Zr6RuBi2 (P31m), Ta_{Zr} defect (13-fold site), 1 in 18 / hybrid DFT (HSE06) (remark: doubtful: the cell isn't fully relaxed) / density of states within about 0.4 eV of the Fermi energy 0.620 states/eV per atom
α-GeTe (R3m), Co substituting for Ge, 1 in 16 / BEEF-vdW (remark: doubtful: the moment doesn't fit the electron count, so bands are partly filled on this k-mesh) / total spin moment per cell 2.499 Bohr magnetons / largest single-site spin moment (m_max) 1.884 Bohr magnetons
Cd2HgTe3 (Cmc21), (110) surface, 13.8 Å film / HSE12s / computed Eg 1.8 eV
Fe3Co3Pt2 (Fmmm) / hybrid DFT (HSE06) (remark: doubtful: it relaxed to a cell whose proportions differ from the given one's by over 8%) / V/N 13 Å³ per atom
YAuBi2 (C2/m), V_{Y}^× defect, 32-atom cell, from the pure elements / DFT (r2SCAN) / E_f 2.6 eV
Mg2La3In (C2/m) / DFT (LDA) / density of states within about 0.4 eV of the Fermi energy 1.019 states/eV per atom
GaAlS3, Ga_{Al}^× defect in a sheet, 20-atom cell / hybrid DFT (HSE06) / ionisation energy 7.4 eV
ordered Hf0.75Zr0.25IrSn (Pm) / SevenNet-l3i5 (machine-learned potential) (remark: doubtful: it relaxed to a cell whose proportions differ from the given one's by over 8%) / formation enthalpy -0.6 eV atom⁻¹
Mn2Rh3Sb (P-3m1), (11-20) face, 8.7 Å film / hybrid DFT (HSE06) / net magnetization 1.7 μB/atom
Na8SbSe7 (Cm), middle pair / DFT (r2SCAN) / minimum distance between the two antimony atoms 3.094 Å
YSc2Pd4In (R-3m), Hf_{Y} defect, 1 in 4 / DFT (r2SCAN) / density of states within about 0.4 eV of the Fermi energy 0.548 states/eV per atom
La5SnTe4 (I4/m), Y_{La} defect (next to 1 Sn and 5 Te), 1 in 15 / hybrid DFT (HSE06) / substitution energy 0.5 eV
orthorhombic BeSiN2 (Pna2_1) / HISS / computed largest energy gap near the Fermi level 7.299 eV / computed HOMO-LUMO gap 7.299 eV
Ca6Sn2O (Fm-3m), Pb substituting for Sn, 1 in 8 / DFT (LDA) (remark: doubtful: it includes the strain energy of another functional's geometry) / substitution energy 0.2 eV
Pb8Bi4I3Br (R-3m) / PET-MAD-S 1.6 (machine-learned potential) / bulk elastic modulus 31 GPa
Rb2LiAs (Cmcm), (010) surface, 8.2 Å film / rMS-RPBEl / EA 1.0 eV
MoRuGe, slab model of the (11-20) surface, about 8 Å thick (on the ordered crystal's own axes), with Co for the outermost Ru / HSEsol / density of states within about 0.2 eV of the Fermi energy 0.315 states/eV per atom
triclinic CaGe2O5, Ta_{Ca} defect, 1 in 4 / r²SCAN+D3(BJ) / total spin moment per cell 1 Bohr magnetons / largest single-site spin moment (m_max) 0.139 Bohr magnetons
Cs3RbOBr2 (Immm) / vdW-DF3-opt1 (remark: doubtful: it includes the strain energy of another functional's geometry) / alloy formation enthalpy from the I4/mmm parent compounds Rb4OBr2 and Cs4OBr2 -11.53 meV atom⁻¹
TiFeP (P-62m) / mBEEF / V/N 12 Å³ per atom
MgZnGa (P-6m2), In_{Zn} defect, 1 in 12 / DFT (r2SCAN) / lattice constant a 4.353 Å / c 3.234 Å / relative change in volume per atom 1.597 %
Ba2BiTaO6 (R-3), Al substituting for Ta, 1 in 4 / DFT (r2SCAN) / lattice constant a 6.011 Å / c 14.67 Å / ⟨d⟩ from the doped site to its 6 NNs 2.003 Å / relative change in volume per atom -3.165 %
MgIrNiGa (F-43m), Pd_{Ni} defect, 1 in 8 / OFR2 / density of states within about 0.4 eV of the Fermi energy 0.398 states/eV per atom
CrPd2Au6 (C2/m), (010) face, 6.0 Å film / DFT (r2SCAN) (remark: not the ground state; doubtful) / spin polarization near the Fermi level 26.24 %